Task: estimate the r2SCAN+rVV10 result for Tl<sub>4</sub>SrPbTi<sub>2</sub>S<sub>8</sub> (space group P2).
Answer: ΔE<sub>f</sub> -1.11 eV per atom